Ca2AgGa3 (Fmmm) was studied in r2SCAN, where its mean Bader basin volume (Ca) equals 14.2 Å³, its mean Bader basin volume (Ag) equals 27.0 Å³ and its mean Bader basin volume (Ga) equals 25.3 Å³. Within r2SCAN, monoclinic Na2RuOsO6 (P21/c) is found to have a mean Bader basin volume (Na) of 7.4 Å³, a mean Bader basin volume (Ru) of 10.1 Å³, a mean Bader basin volume (Os) of 10.3 Å³ and a mean Bader basin volume (O) of 12.0 Å³. monoclinic Sr2CoNpO6 (P21/c) was studied in r2SCAN+U, where its mean Bader basin volume (Sr) equals 16.3 Å³, its mean Bader basin volume (Co) equals 9.0 Å³, its mean Bader basin volume (Np) equals 13.6 Å³ and its mean Bader basin volume (O) equals 13.5 Å³. Within r2SCAN+rVV10, hexagonal TcOF4 is found to have a mean Bader basin volume (Tc) of 9.3 Å³, a mean Bader basin volume (O) of 15.4 Å³ and a mean Bader basin volume (F) of 15.1 Å³. orthorhombic Na3BaAs2 (Immm) was studied in r2SCAN+rVV10, where its mean Bader basin volume (Na) equals 10.9 Å³, its mean Bader basin volume (Ba) equals 30.4 Å³ and its mean Bader basin volume (As) equals 49.2 Å³. monoclinic LaAs3S6 (P21/m) was studied in r2SCAN+rVV10, where its mean Bader basin volume (La) equals 19.6 Å³, its mean Bader basin volume (As) equals 17.9 Å³ and its mean Bader basin volume (S) equals 26.5 Å³. orthorhombic Ca2IrPtSn4 (Amm2) was studied in r2SCAN, where its mean Bader basin volume (Ca) equals 14.1 Å³, its mean Bader basin volume (Ir) equals 26.4 Å³, its mean Bader basin volume (Pt) equals 26.7 Å³ and its mean Bader basin volume (Sn) equals 24.9 Å³. Within r2SCAN+rVV10, Ba6Pd2I3Cl (C2/m) is found to have a mean Bader basin volume (Ba) of 31.5 Å³, a mean Bader basin volume (Pd) of 44.9 Å³, a mean Bader basin volume (I) of 53.1 Å³ and a mean Bader basin volume (Cl) of 33.7 Å³. trigonal BaHf(AsO4)2 (P-3) was studied in r2SCAN, where its mean Bader basin volume (Ba) equals 25.2 Å³, its mean Bader basin volume (Hf) equals 9.9 Å³, its mean Bader basin volume (As) equals 7.8 Å³ and its mean Bader basin volume (O) equals 16.8 Å³. tetragonal Yb2NpO6 (P42/mnm) was studied in r2SCAN+U, where its mean Bader basin volume (Yb) equals 12.4 Å³, its mean Bader basin volume (Np) equals 14.1 Å³ and its mean Bader basin volume (O) equals 14.7 Å³. triclinic K2CoCr4O14·2H2O (P-1) was studied in r2SCAN+U, where its mean Bader basin volume (K) equals 20.3 Å³, its mean Bader basin volume (Co) equals 8.9 Å³, its mean Bader basin volume (Cr) equals 7.3 Å³, its mean Bader basin volume (O) equals 17.2 Å³ and its mean Bader basin volume (H) equals 1.8 Å³. Within r2SCAN, NaLi2PdF8 (P2/m) is found to have a mean Bader basin volume (Na) of 8.3 Å³, a mean Bader basin volume (Li) of 3.0 Å³, a mean Bader basin volume (Pd) of 10.3 Å³ and a mean Bader basin volume (F) of 14.4 Å³. Hf3Ir6Si5 (Pmmn) was studied in r2SCAN, where its mean Bader basin volume (Hf) equals 12.6 Å³, its mean Bader basin volume (Ir) equals 20.2 Å³ and its mean Bader basin volume (Si) equals 10.6 Å³. orthorhombic Nb2Ru3Pd3 (Pmmm) was studied in r2SCAN, where its mean Bader basin volume (Nb) equals 12.3 Å³, its mean Bader basin volume (Ru) equals 15.7 Å³ and its mean Bader basin volume (Pd) equals 15.6 Å³. orthorhombic Y3Rh (Cmcm) was studied in r2SCAN, where its mean Bader basin volume (Y) equals 24.1 Å³ and its mean Bader basin volume (Rh) equals 37.2 Å³. monoclinic Cu2HfTe2S (C2/m) was studied in r2SCAN, where its mean Bader basin volume (Cu) equals 14.5 Å³, its mean Bader basin volume (Hf) equals 14.1 Å³, its mean Bader basin volume (Te) equals 34.5 Å³ and its mean Bader basin volume (S) equals 27.2 Å³. orthorhombic La2Co2In (Pbam) was studied in r2SCAN, where its mean Bader basin volume (La) equals 23.6 Å³, its mean Bader basin volume (Co) equals 19.6 Å³ and its mean Bader basin volume (In) equals 31.8 Å³. CaCu3O4 (Pm-3n) was studied in r2SCAN, where its mean Bader basin volume (Ca) equals 10.3 Å³, its mean Bader basin volume (Cu) equals 10.3 Å³ and its mean Bader basin volume (O) equals 11.0 Å³. monoclinic Ca2Au7Zn2 (C2/m) was studied in r2SCAN, where its mean Bader basin volume (Ca) equals 14.1 Å³, its mean Bader basin volume (Au) equals 24.0 Å³ and its mean Bader basin volume (Zn) equals 14.7 Å³. Within r2SCAN+rVV10, monoclinic Rb3GaS3 (C2/m) is found to have a mean Bader basin volume (Rb) of 29.3 Å³, a mean Bader basin volume (Ga) of 13.0 Å³ and a mean Bader basin volume (S) of 37.6 Å³. tetragonal MgVRhIr (P4mm) was studied in r2SCAN, where its mean Bader basin volume (Mg) equals 5.1 Å³, its mean Bader basin volume (V) equals 8.9 Å³, its mean Bader basin volume (Rh) equals 20.9 Å³ and its mean Bader basin volume (Ir) equals 22.3 Å³. orthorhombic Y5Mg16Cu5 (Cmcm) was studied in r2SCAN, where its mean Bader basin volume (Y) equals 18.9 Å³, its mean Bader basin volume (Mg) equals 17.1 Å³ and its mean Bader basin volume (Cu) equals 39.9 Å³. monoclinic MgAg3ZnGa (P21/m) was studied in r2SCAN, where its mean Bader basin volume (Mg) equals 6.7 Å³, its mean Bader basin volume (Ag) equals 21.0 Å³, its mean Bader basin volume (Zn) equals 14.3 Å³ and its mean Bader basin volume (Ga) equals 18.0 Å³. Within r2SCAN, FeNi6Pd (P-6m2) is found to have a mean Bader basin volume (Fe) of 10.7 Å³, a mean Bader basin volume (Ni) of 11.0 Å³ and a mean Bader basin volume (Pd) of 14.2 Å³.